Calculations on a vanadium-on-aluminum substitution in Al3Ru2 in #139 (most favorable crystallographically distinct site) with DFT (r2SCAN) yield a Bader charge on V of 1.20 e, a local magnetic moment on V of 0 μB, a defect relaxation volume of -0.3 Å³, a minimum V-Ru distance of 2.63 angstrom and a minimum V-Al distance of 2.80 angstrom.
With DFT (r2SCAN), we obtain for vanadium diffusion via vacancies in AlRu in #221 (V substituting for Ru together with an Ru vacancy as the initial state, whose lowest-energy solute-vacancy complex places V on an Al site) a Bader charge on V at the saddle point of 1.02 e, a V magnetic moment at the saddle point of 0 μB, a relaxation volume at the saddle point of 5.7 Å³, a shortest V–Ru separation in the transition-state geometry of 2.29 angstrom and a shortest V–Al separation in the transition-state geometry of 2.74 angstrom.
With DFT (r2SCAN), we obtain for an V atom dissolved interstitially in amorphous Ru50Ti50 (relaxed from the largest voids, site-averaged) (remark: a learned potential made the glass) an atoms-in-molecules (AIM) charge on V in its relaxed site of 0.66 e, a V Bader volume at the local minimum of 11.6 Å³, a magnetic moment on V at its relaxed site of 0 μB and a dNN of V at its relaxed site of 2.36 angstrom.
With DFT (r2SCAN), we obtain for a sulfur-on-carbon substitution adjacent to a vanadium-on-silicon substitution in 4H-SiC (4H polytype, charge +3, on the C site with 4 Si at 1.89 Å and the Si site with 4 C at 1.88 to 1.89 Å, atom: V with 4 C at 1.90 to 2.19 Å, 1 S at 2.47 Å and 3 Si at 2.58 to 2.59 Å, part of the defect) a net Bader charge on V in the ground state of 1.59 e.